Calculated properties

Within DFT (LDA), TiNi₄Au [F4̄3m] (under an applied pressure of 5 GPa) is found to have a computed E_g of 0.00 eV.